DFT results

According to RPBE, the (0001) surface plane of rhombohedral yttrium ruthenium silicide Y$_{2}$Ru$_{3}$Si [R$\bar{3}$m, #166] has a RPBE-calculated nitrogen adsorption energy ΔE_N* of -1.62 eV.

At the RPBE level, Sc2SeS [R3m] (remark: −0.72 eV on another face) shows a RPBE-calculated nitrogen adsorption energy ΔE_N* of -1.13 eV.

At the RPBE level, tetragonal Sc$_{4}$As$_{3}$Se [I4/mmm, #139] shows a RPBE-calculated nitrogen adsorption energy ΔE_N* of 0.69 eV.

According to RPBE, the (001) surface of Li2ThGe2 [I4/mmm] has a RPBE-calculated nitrogen adsorption energy ΔE_N* of -1.05 eV.

At the RPBE level, the (0001) surface plane of trigonal La$_{4}$N$_{2}$F [P$\bar{3}$m1, #164] (remark: relaxed again to a volume 9% larger than its try's) shows a RPBE-calculated nitrogen adsorption energy ΔE_N* of -1.29 eV.

At the RPBE level, the (013) surface plane of α-Co$_{2}$Si (slab: large) shows a RPBE-calculated nitrogen adsorption energy ΔE_N* of -0.25 eV, a RPBE-calculated oxygen adsorption energy ΔE_O* of -0.31 eV and a RPBE adsorption energy difference E$_{ads}$(N) − E$_{ads}$(O) of 0.06 eV.

At the RPBE level, the (111) surface plane of cubic intermetallic LaIr$_{2}$ [Fd$\bar{3}$m, #227] (slab: large) shows a RPBE-calculated nitrogen adsorption energy ΔE_N* of -0.77 eV, a RPBE-calculated oxygen adsorption energy ΔE_O* of -1.30 eV and a RPBE adsorption energy difference E$_{ads}$(N) − E$_{ads}$(O) of 0.53 eV.

According to RPBE, the (010) surface of Fe3Al3Si2 [P1] has a RPBE-calculated nitrogen adsorption energy ΔE_N* of -0.89 eV.

At the RPBE level, the (10$\bar{1}$2) surface plane of hexagonal magnesium osmium silicide Mg$_{2}$Os$_{3}$Si [P6$_{3}$/mmc, #194] (slab: large) shows a RPBE-calculated nitrogen adsorption energy ΔE_N* of -0.97 eV, a RPBE-calculated oxygen adsorption energy ΔE_O* of -0.86 eV and a RPBE adsorption energy difference E$_{ads}$(N) − E$_{ads}$(O) of -0.11 eV.

At the RPBE level, the (0001) surface plane of rhombohedral La$_{2}$NF [R$\bar{3}$m, #166] shows a RPBE-calculated nitrogen adsorption energy ΔE_N* of -1.29 eV.

At the RPBE level, the (010) surface plane of triclinic Al$_{23}$VTe$_{14}$S$_{22}$ [P1, #1] (remark: relaxed again to a volume 10% larger than its try's) shows a RPBE-calculated nitrogen adsorption energy ΔE_N* of 0.20 eV.

At the RPBE level, the (100) surface plane of orthorhombic intermetallic Ba$_{5}$NiBi$_{2}$ [Pbam, #55] shows a RPBE-calculated nitrogen adsorption energy ΔE_N* of -0.93 eV.

According to RPBE, the (112) surface plane of tetragonal intermetallic ThAu$_{2}$InAl [P4/nmm, #129] has a RPBE-calculated nitrogen adsorption energy ΔE_N* of -1.72 eV.

According to RPBE, the (100) surface plane of cubic Sc$_{2}$CO [Fd$\bar{3}$m, #227] has a RPBE-calculated nitrogen adsorption energy ΔE_N* of -0.18 eV.

According to RPBE, the (10$\bar{1}$0) surface plane of hexagonal chromium arsenide CrAs [P6$_{3}$/mmc, #194] has a RPBE-calculated nitrogen adsorption energy ΔE_N* of 0.14 eV.

At the RPBE level, the (120) surface of TiMoCo2Si2 [Pmn21] shows a RPBE-calculated nitrogen adsorption energy ΔE_N* of -0.81 eV.

At the RPBE level, the (11$\bar{2}$0) surface plane of trigonal intermetallic Mn$_{2}$Ru$_{3}$Sn [P$\bar{3}$m1, #164] shows a RPBE-calculated nitrogen adsorption energy ΔE_N* of -1.02 eV, a RPBE-calculated oxygen adsorption energy ΔE_O* of -0.68 eV and a RPBE adsorption energy difference E$_{ads}$(N) − E$_{ads}$(O) of -0.34 eV.

At the RPBE level, the (0001) surface plane of rhombohedral intermetallic Ca$_{2}$Ir$_{3}$Ga [R$\bar{3}$m, #166] shows a RPBE-calculated nitrogen adsorption energy ΔE_N* of -1.08 eV.

According to RPBE, the (10-110) surface of Zr5C3N2 [R-3m] has a RPBE-calculated nitrogen adsorption energy ΔE_N* of -0.14 eV.

At the RPBE level, the (001) surface plane of monoclinic Ce$_{2}$GeSi [P2$_{1}$/m, #11] shows a RPBE-calculated nitrogen adsorption energy ΔE_N* of -1.05 eV.

At the RPBE level, orthorhombic molybdenum phosphide Mo$_{2}$P [Pnnm, #58] shows a RPBE-calculated nitrogen adsorption energy ΔE_N* of -1.72 eV.

According to RPBE, orthorhombic BeAl$_{4}$As$_{4}$Te [Imm2, #44] has a RPBE-calculated nitrogen adsorption energy ΔE_N* of 0.82 eV.

At the RPBE level, the (10$\bar{1}$1) surface plane of α-B$_{6}$O shows a RPBE-calculated nitrogen adsorption energy ΔE_N* of 0.26 eV.

At the RPBE level, the (110) surface plane of tetragonal molybdenum arsenide Mo$_{5}$As$_{4}$ [I4/m, #87] (slab: large) shows a RPBE-calculated nitrogen adsorption energy ΔE_N* of 0.41 eV, a RPBE-calculated oxygen adsorption energy ΔE_O* of -0.23 eV and a RPBE adsorption energy difference E$_{ads}$(N) − E$_{ads}$(O) of 0.64 eV.

According to RPBE, the (100) surface plane of orthorhombic intermetallic LaCo$_{2}$Al$_{3}$ [Cmcm, #63] has a RPBE-calculated nitrogen adsorption energy ΔE_N* of -2.00 eV.

According to RPBE, the (010) surface plane of orthorhombic strontium indium oxide Sr$_{7}$In$_{3}$O$_{2}$ [Cmmm, #65] has a RPBE-calculated nitrogen adsorption energy ΔE_N* of -0.40 eV.

At the RPBE level, the (11$\bar{2}$0) surface plane of rhombohedral intermetallic Sc$_{4}$Rh$_{3}$Sn [R$\bar{3}$m, #166] shows a RPBE-calculated nitrogen adsorption energy ΔE_N* of -1.10 eV.

According to RPBE, the (001) surface plane of tetragonal intermetallic Ba$_{2}$Zn [I4/mmm, #139] has a RPBE-calculated nitrogen adsorption energy ΔE_N* of -0.10 eV.

At the RPBE level, the (010) surface plane of CrB-type CaSi [Cmcm, #63] shows a RPBE-calculated nitrogen adsorption energy ΔE_N* of -0.43 eV.

According to RPBE, Y3Ru2In [Cmcm] (remark: −0.70 eV on another face) has a RPBE-calculated nitrogen adsorption energy ΔE_N* of -1.09 eV.

At the RPBE level, the (110) surface plane of L21 Co$_{2}$MnSn shows a RPBE-calculated nitrogen adsorption energy ΔE_N* of -0.81 eV, a RPBE-calculated oxygen adsorption energy ΔE_O* of -0.44 eV and a RPBE adsorption energy difference E$_{ads}$(N) − E$_{ads}$(O) of -0.37 eV.